- a-SiO2 slab with a surface OH concentration of 4.1 per nm², reaction (O)2BCl* + H2O → (O)2B(OH)* + HCl (co-reactant's ligand exchange; following O-H* + BCl3 → O-BCl2* + HCl and then O-H* + O-BCl2* → (O)2BCl* + HCl; the grafted B is bonded to two O of the surface), lateral cell size 1.45 nm²: r2SCAN+rVV10 (remark: one patch of a glass that a learned potential made) new B-O bond length in the product 1.38 Å, new H-O bond length in the product 0.97 Å